elementary step CHCHCHCHC* → CHCHC* + C2H2* over Si/Ti-terminated C54-TiSi2(131) with lattice axes ordered a < b < c | r2SCAN+rVV10//rev-vdW-DF2 (remark: not checked against measurements) | reaction energy at infinite separation of the adsorbed species: -0.13 eV
α-cristobalite SiO2(101) surface with 4.9 single silanol groups/nm², reaction O-H* + Si2Cl6 + NMe3 → O-Si(SiCl3)Cl2* + NMe3·HCl (first ligand exchange; SiCl3 = trichlorosilyl), 1.63 nm² cell | RPBE//r2SCAN+rVV10 (remark: not checked against measurements; other bonds change too) | overall reaction energy ΔE (isolated reactants → isolated products): -0.37 eV | reaction energy ΔEr before product desorption, referenced to the separated reactants: -0.61 eV | desorption energy of the gas-phase product: 0.24 eV
SiH2Cl2* → SiH2Cl* + Cl* over Si-terminated NiSi2(111) in the presence of 1.7 PF3 per nm², 1.15 nm² cell | RPBE//rev-vdW-DF2 (remark: not checked against measurements; an adsorbed state may be short-lived) | reaction energy at infinite separation of the adsorbed species: -1.00 eV
clean Ge(001)-(2×1) apart from the reaction site, reaction In(CH3)2* → InCH3* + CH3* (decomposition of an adsorbed fragment; the group's CH3 moves to a surface Ge atom that is three or more bonds from its site, and its In atom bonds to a surface Ge atom that is two bonds from its site) at the two atoms of one dimer (Ge-In(CH3)2 and Ge-CH3), 2.56 nm² cell | r2SCAN+rVV10 (remark: not checked against measurements; the reference surface relaxed to a lower form) | reaction energy (ΔE_rxn): -0.79 eV | reaction energy to the product, at the best site found: -1.12 eV